RbSn3Cl7 [C2/m]; r²SCAN+rVV10; electron effective mass for density of states calculations: 1.1 m_e; effective DOS Nc (T = 300 K): 2.9e+19 per cm³; energy of the next conduction band above the lowest one: 0.68 eV; mh*: 1.3 m_e; mdh*: 3.1 m_e; effective DOS Nv (T = 300 K): 1.4e+20 per cm³
Fe9Rh7 [Pm-3m]; r²SCAN; Fe 3d PDOS at EF (states/eV/Fe atom): 0.81; Rh 4d PDOS at EF (states/eV/Rh atom): 0.22
SrEuTl2 [P4/mmm]; r²SCAN; dip position in the reflection spectrum: 580 nm; reflectivity at the bottom of the spectral dip: 60 %
BaEr2Se4 [Pnma]; r²SCAN+rVV10; modulus of rigidity: 32.3 GPa; Young's modulus: 82.1 GPa; ν: 0.27; ρ: 6.68 g/cc; bulk modulus −V(∂P/∂V): 59.3 GPa; elastic anisotropy index Aᵁ: 0.09; vs measured: density = 6.48 g/cm³ (CaFe2O4 type, pycnometric)
CaSn(AsO4)2 [C2/m]; r²SCAN; modulus of rigidity: 42.9 GPa; Young's modulus: 105 GPa; ν: 0.23; ρ: 4.46 g/cc; bulk modulus −V(∂P/∂V): 54.3 GPa; elastic anisotropy index Aᵁ: 1.3
Li8Mn2Pa2O11 [P1]; r²SCAN+U; energy above hull (E_hull): 68 meV/atom; ρ: 5.22 g/cc; heat of formation with spin-orbit effects included: -2.618 eV atom⁻¹
KEuCu2F8 [I422]; r²SCAN shifted to the HSE06 gap; direct absorption edge (α = 1 μm⁻¹): 4.07 eV; computed absorption onset energy minus bandgap: 0.05 eV; direct absorption edge (α = 10 μm⁻¹): 4.07 eV; direct-transition absorption coefficient α(589 nm): 0.00 per μm; maximum theoretical PV efficiency for a 0.5-micrometer-thick absorber (direct absorption only): 0.0 %
Sr4Cu2Fe3O8Se2 [I4/mmm]; r²SCAN; Sr 4d PDOS at EF (states/eV/Sr atom): 0.015; Cu 3d PDOS at EF (states/eV/Cu atom): 0.42; Fe 3d PDOS at EF (states/eV/Fe atom): 0.063; O 2p PDOS at EF (states/eV/O atom): 0.023; Se 4p PDOS at EF (states/eV/Se atom): 0.56
ScIrH3 [Cmcm]; r²SCAN; avg. Bader vol. (Sc): 9.8 Å3; avg. Bader vol. (Ir): 19.7 Å3; avg. Bader vol. (H): 4.9 Å3
CaGaAlSe4 [P4/nbm]; r²SCAN+rVV10; selenium electric field gradient (Vzz): -16.6 ×10²¹ V/m²; (Vxx − Vyy)/Vzz at the Se site: 0.71
iron(III) iodate (Fe(IO3)3) [P6_3]; r²SCAN; electron effective mass for density of states calculations: 13 m_e; effective DOS Nc (T = 300 K): 1.2e+21 per cm³; separation between the lowest conduction band and the next one of the same spin: 0.00 eV; mh*: 3.0 m_e; mdh*: 4.4 m_e; effective DOS Nv (T = 300 K): 2.4e+20 per cm³
L21 TbAu2In; r²SCAN (remark: metallic, and in good metals electrons carry most of the heat); B/G: 4.33; longitudinal wave speed cL: 3.19 km s⁻¹; shear sound velocity: 1.34 km s⁻¹; mean acoustic wave velocity: 1.52 km s⁻¹; Debye temperature TD: 164 K; amorphous limit of the lattice thermal conductivity: 0.43 W/mK
LaAs3O9 [C222_1]; r²SCAN; V/N: 15.6 Å3/atom
LaY3Mo4O14 [P-1]; r²SCAN+U; net magnetic moment μ: 0.36 Bohr magnetons per atom
MnNpCl5 [C2/c]; HSE; largest sphere-integrated Mn moment magnitude: 4.36 μ_B; largest sphere-integrated Np moment magnitude: 3.68 μ_B
RhTe6Br3 [R-3c]; r²SCAN+rVV10; E_f: -0.35 eV atom⁻¹
Hf5Zn4Al [P4/mmm]; r²SCAN; ε2^inter(0.5 eV): 54; ε2^inter(0.75 eV): 33; ε2^inter(1 eV): 24; ε2^inter(1.25 eV): 29; ε2^inter(1.5 eV): 29; ε2^inter(2 eV): 26
C14H6Cl2CuN2O8 [P-1]; r²SCAN+rVV10; copper electric field gradient (Vzz): -13.6 ×10²¹ V/m²; (Vxx − Vyy)/Vzz at the Cu site: 0.04; magnitude of the Cu quadrupole coupling constant: 72.6 MHz; highest ν_NQR(Cu): 36.3 MHz
TaRh2Zn [Fm-3m]; r²SCAN; intensity reflection coefficient at 450 nm: 50 %; intensity reflection coefficient at 550 nm: 39 %; intensity reflection coefficient at 633 nm: 45 %; intensity reflection coefficient at 650 nm: 45 %
CsTlTcBr6 [C2]; r²SCAN+rVV10; hole mass along an axis tilted 2° from [101]: 8.9 m_e; effective hole mass parallel to b: 14 m_e; hole mass along an axis tilted 3° from [10−1]: 30 m_e
Sr2CoO4 [Cmce]; r²SCAN+U; B/G: 1.69; longitudinal wave speed cL: 6.23 km s⁻¹; shear sound velocity: 3.58 km s⁻¹; mean acoustic wave velocity: 3.98 km s⁻¹; Debye temperature TD: 502 K; amorphous limit of the lattice thermal conductivity: 1.3 W/mK
Rb2Pd3Se4 [Fddd]; r²SCAN+rVV10; E_f: -0.81 eV atom⁻¹
CaY2InO [P4/mmm]; r²SCAN; avg. Bader vol. (Ca): 14.0 Å3; avg. Bader vol. (Y): 18.5 Å3; avg. Bader vol. (In): 44.9 Å3; avg. Bader vol. (O): 13.9 Å3
melilite-type Ho2Be2SiO7; r²SCAN shifted to the HSE06 gap; zero-frequency electronic refractive index: 1.79; high-frequency relative permittivity: 3.22; RI at 589 nm: 1.81; birefringence Δn at long wavelengths: 0.030; birefringence value (Δn) at λ = 589 nm: 0.032; constringence: 67
Fe2AlB2 [P4/mbm]; r²SCAN; avg. Bader vol. (Fe): 10.6 Å3; avg. Bader vol. (Al): 4.1 Å3; avg. Bader vol. (B): 9.4 Å3
K4Y3USe8 [R-3m]; r²SCAN+rVV10; electron effective mass for density of states calculations: 0.75 m_e; effective DOS Nc (T = 300 K): 1.6e+19 per cm³; separation between the lowest conduction band and the next one of the same spin: 0.00 eV; E_CBM(opposite spin) − E_CBM: 0.13 eV; mh*: 1.7 m_e; mdh*: 2.3 m_e
Mg6Cu2Al [Immm]; r²SCAN; absorption cross section per unit volume of a small sphere in water from 400 to 700 nm: 8.2 μm²/μm³; absorption cross section per unit volume of a small sphere in water from 700 to 1350 nm: 1.8 μm²/μm³
neptunite (K0.5NaLi0.5FeTiSi4O12); HSE; computed direct band gap: 2.53 eV
YbRh6As4 [P-6m2]; r²SCAN; average partial charge on ytterbium by Bader partitioning: 1.49 e; average partial charge on rhodium by Bader partitioning: -0.20 e; average partial charge on arsenic by Bader partitioning: -0.07 e
ZnSnO2 [C2/m]; r²SCAN shifted to the HSE06 gap; zero-frequency electronic refractive index: 2.37; high-frequency relative permittivity: 5.61; RI at 589 nm: 2.60; birefringence Δn at long wavelengths: 0.113; birefringence value (Δn) at λ = 589 nm: 0.173; direct absorption edge (α = 1 μm⁻¹): 2.84 eV
La2Pd3Ga4Sn [P-4m2]; r²SCAN; dip position in the reflection spectrum: 740 nm; reflectivity at the bottom of the spectral dip: 52 %
CaSc2Ga4 [Immm]; r²SCAN; absorption cross section per unit volume of a small sphere in water from 400 to 700 nm: 19 μm²/μm³; absorption cross section per unit volume of a small sphere in water from 700 to 1350 nm: 6.5 μm²/μm³